DFT results

Q: What does r2SCAN give for MgSb3Zr5 (space group #193)?
A: The stiffness matrix element C11 is 206 GPa, the stiffness matrix element C12 is 71.9 GPa, the stiffness matrix element C13 is 50.8 GPa, the stiffness matrix element C33 is 234 GPa and the stiffness matrix element C44 is 47.6 GPa.